Simulation summary

r²SCAN+rVV10 predicts that the reaction Mo(cht)(CO)3 → Mo(cht)(CO)2* + CO (Mo(cht)(CO)3 = tricarbonyl(cycloheptatriene)molybdenum) at a full inhibitor layer of acetic acid (bound by AcOH + OH* → C2H3O2* + H2O; 3.4 per nm²), less one molecule per cell, on a-SiO2 with a surface OH coverage of 4.1 per nm² (1.45 nm² cell) (remark: not checked against measurements; from a constrained structure, not a true saddle; one patch of a glass that a learned potential made; the slab has a lower form) has an apparent activation energy relative to the separated reactants of 1.40 eV, an activation energy from the adsorbed state of 2.19 eV and a transition-state destabilization by the inhibitor (positive if raised), inhibited minus uninhibited surface at their respective best sites of 0.73 eV.
rev-vdW-DF2 on r²SCAN+rVV10 geometries predicts that the reaction Si-O + H2 → Si-H + H-O of one molecule with one Si-O bond in phosphosilicate glass (PSG) with P:Si = 1:8 (Si32P4O74 model) (mean over 3 typical bonds) (remark: barely checked against measurements; the glass is a bond-switching model; probably about 0.2 eV too low, to judge by coupled cluster on molecules) has an E(TS) − E(free molecule) − E(empty glass) of 2.59 eV and a ΔE‡ relative to the molecule's lowest minimum beside the bond of 2.57 eV.
optB88-vdW//r²SCAN+rVV10 gives the reaction [CH3S]* + Ru(EtCp)2 → EtCp* + [CH3S]Ru(EtCp)* (Ru(EtCp)2 = bis(ethylcyclopentadienyl)ruthenium) at a full inhibitor layer of methanethiol (bound by MeSH → CH3S* + ½ H2; 6.1 per nm²) on clean (111) surface of copper (1.48 nm² cell) (remark: not checked against measurements; a lower path may exist; from a constrained structure, not a true saddle) an apparent activation energy relative to the separated reactants of 1.04 eV and an activation energy from the adsorbed state of 2.01 eV.
rev-vdW-DF2 on r²SCAN+rVV10 geometries gives the reaction Si-N + HF → Si-F + H-N of one molecule with one Si-N bond in hydrogenated amorphous silicon carbonitride (SiCN:H) with 21% H (modelled as Si46N32C26H28) (at one 1.79 Å bond picked as typical, with the attacked Si bonded to 3 N and 1 C, and the leaving N to 3 Si at angles of 116° and 120° to the bond) (remark: barely checked against measurements; the glass is a bond-switching model; this glass's gap and easiest reactions may be those of defects; probably about 0.2 eV too low, to judge by coupled cluster on molecules; the attacked bond doesn't fully break; a higher saddle may lie on the way) an E(TS) − E(free molecule) − E(empty glass) of 0.82 eV and a ΔE‡ relative to the molecule's lowest minimum beside the bond of 1.50 eV.